First-principles data

When a neutral Mg vacancy defect (v_Mg) in L12 MgPt₃ (32-atom simulation cell) is calculated with r²SCAN, the density of states within about 0.4 eV of the Fermi energy is 0.763 states/eV per atom.